Calculated properties

Compound & Case & Method & Remark & Minimum interatomic distance between Cl of the adsorbed molecule and Al of the substrate surface [angstrom] & Closest approach of the molecule's Mo to any inhibitor O atom [angstrom] & Δz of the precursor's Mo from the undisturbed layer's top heavy atom, positive above it [angstrom] & net Bader charge on the adsorbed molecule [e] \\
\hline
amorphous Al2O3 with 7.2 OH per nm² & MoCl5 adsorbed on a full inhibitor layer of butanoic acid (bound by nPrCOOH + OH* → C4H7O2* + H2O; 4.5 per nm²), less one molecule per cell,, 1.11 nm² cell & r2SCAN+rVV10 & one patch of a glass that a learned potential made; the reference layer relaxed to a lower form; the slab has a lower form & 2.58 & 2.16 & -0.9 & -0.12 \\